3C-SiC (space group F-43m) doped with 1.5×10²¹ cm⁻³ N occupying 3.12% of the C sites, periodic array of neutral dopants, at the undoped r2SCAN lattice, no spin-orbit coupling by HSE06 on r2SCAN geometries (remark: not checked against measurements) => impurity scattering potential for electrons (rms matrix element times cell volume) at q = 1.44 Å⁻¹ and 0.00 eV from the conduction band edge 52 eV Å³
W-doped SnO2 (P42/mnm, 4.17% of Sn sites substituted, 1.1×10²¹ cm⁻³), periodic array of neutral dopants, at the undoped r2SCAN lattice, no spin-orbit coupling by LAK on r2SCAN geometries (remark: not checked against measurements; dopant states pin the Fermi level, so the carrier count is an estimate) => impurity scattering potential for electrons (rms matrix element times cell volume) at q = 0.65 Å⁻¹ and 1.50 eV from the conduction band edge 53 eV Å³
SnO2 (space group P42/mnm) with 3.12% of the Sn atoms replaced by W (8.6×10²⁰ cm⁻³), periodic array of neutral dopants, at the undoped r2SCAN lattice, no spin-orbit coupling by TASK on r2SCAN geometries (remark: not checked against measurements; dopant states pin the Fermi level, so the carrier count is an estimate) => impurity scattering potential for electrons (rms matrix element times cell volume) at q = 0.66 Å⁻¹ and 1.28 eV from the conduction band edge 83 eV Å³
β-Ga2O3 (C2/m) with F on 1.67% of the O sites (9.5×10²⁰ cm⁻³), periodic array of neutral dopants, site beside 3 Ga (1 of them tetrahedral), at the undoped r2SCAN lattice, site symmetry m, no spin-orbit coupling by LAK on r2SCAN geometries (remark: not checked against measurements; another form is close in energy, and other methods may prefer it) => impurity scattering potential for electrons (rms matrix element times cell volume) at q = 0.67 Å⁻¹ and 1.19 eV from the conduction band edge 59 eV Å³
As-doped Si (Fd-3m, 7.7×10²⁰ cm⁻³, 1.56 at.% substitutional As), periodic array of neutral dopants, at the undoped r2SCAN lattice, no spin-orbit coupling by TASK on r2SCAN geometries (remark: not checked against measurements) => impurity scattering potential for electrons (rms matrix element times cell volume) at q = 0.58 Å⁻¹ and 0.04 eV from the conduction band edge 31 eV Å³
Si3Ge (P-4m2) doped with bismuth to 2.5×10²⁰ cm⁻³ (2.08% of the germanium sites), ordered alloy, periodic array of neutral dopants, at the undoped r2SCAN lattice, no spin-orbit coupling by TASK on r2SCAN geometries (remark: not checked against measurements) => impurity scattering potential for electrons (rms matrix element times cell volume) at q = 0.38 Å⁻¹ and 0.18 eV from the conduction band edge 140 eV Å³
Ge-doped Si (Fd-3m, 9.2×10²⁰ cm⁻³, 1.85 at.% substitutional Ge), periodic array of neutral dopants, at the undoped r2SCAN lattice, no spin-orbit coupling by TASK on r2SCAN geometries (remark: not checked against measurements) => impurity scattering potential for electrons (rms matrix element times cell volume) at q = 1.09 Å⁻¹ and 0.14 eV from the conduction band edge 12 eV Å³
crystalline InGaZnO4 (R3m) at a substitutional Hf doping level of 1.4×10²¹/cm³ (Ga-site fraction 11.1%), crystal with Ga and Zn in separate layers, periodic array of neutral dopants, at the undoped r2SCAN lattice, no spin-orbit coupling by HSE06 on r2SCAN geometries (remark: not checked against measurements) => impurity scattering potential for electrons (rms matrix element times cell volume) at q = 0.73 Å⁻¹ and 1.51 eV from the conduction band edge 42 eV Å³